BaHfO$_{2}$F$_{2}$ [R3m, rhombohedral] / GLLB-SC / calculated energy band gap: 7.66 eV
monoclinic zirconium oxide [P2$_{1}$/c, monoclinic], +1.5% biaxial strain in the (001) plane / MACE-MPA-0 (machine-learned potential) / E$_{strained}$ − E$_{unstrained}$: 5.768 meV per atom / direction-averaged in-plane stress σ$_{ip}$ (positive for tension): 4.899 GPa
HfZrSi2O8 [Pmm2] / PBEsol / E$_{form}$: -2.61 eV/atom
In2PSb [R3m], -0.75% uniaxial strain along [0001] / vdW-DF-cx / mean atomic volume: 30.5 Å³ per atom
ZrTaTi$_{2}$Si$_{4}$ [Pmmm, orthorhombic] / PBEsol / E$_{form}$: -0.52 eV/atom
NdOI [P4/nmm, tetragonal], at 8 GPa / LDA (VWN) / highest spin moment of any atom: 3.007 μ_B
VSnSe$_{4}$ [P3m1, trigonal] / LDA / calculated energy band gap: 0.00 eV
ordered Sn$_{0.25}$Si$_{0.75}$O$_{2}$ [P2/m, monoclinic], +5.4% shear strain between [010] and [100] / rigid-ion Morse (force field) / E$_{strained}$ − E$_{unstrained}$: 7.755 meV per atom / shear stress: 5.394 GPa
K$_{2}$Sb$_{2}$TiS$_{6}$ [P-3, trigonal] / MACE-MPA-0 (machine-learned potential) / E$_{form}$: -0.86 eV/atom
B20 manganese monogermanide / PBE (remark: doubtful: it includes the strain energy of another functional's geometry) / E$_{form}$: -0.11 eV/atom
FeZnSSe [Cm, monoclinic], on the lattice of MnZnSSe / PBE / mean nearest-neighbor separation: 2.399 Å / ⟨d⟩ from the Fe site to its 4 NNs: 2.421 Å
ordered In$_{0.5}$Ga$_{0.5}$N [P3m1, trigonal], +3% uniaxial strain along [11-20], other dimensions held / PBE / mean nearest-neighbor separation: 2.041 Å / minimum first-shell coordination distance d$_{min}$ of Ga: 1.959 Å / longest Ga bond length in the first coordination shell: 2.088 Å
CSi$_{9}$ [I-4, tetragonal] / SevenNet-0 (machine-learned potential) / E$_{form}$: 0.12 eV/atom
RuCuAl$_{4}$ [P4/mmm, tetragonal], +2% biaxial strain in the (001) plane / r2SCAN / density of states N(E) averaged over approximately E$_{F}$ ± 0.2 eV: 0.328 states/eV per atom / direction-averaged in-plane stress σ$_{ip}$ (positive for tension): 4.129 GPa
ordered InAs$_{0.5}$P$_{0.5}$ [P-4m2, tetragonal], -2.4% biaxial strain in the (001) plane / PET-OMAD-S (machine-learned potential) / mean atomic volume: 26.2 Å³ per atom
lanthanum yttrium oxide [C2/m, monoclinic], -3% biaxial strain in the (001) plane, other dimensions held / PW91 / calculated energy band gap: 3.92 eV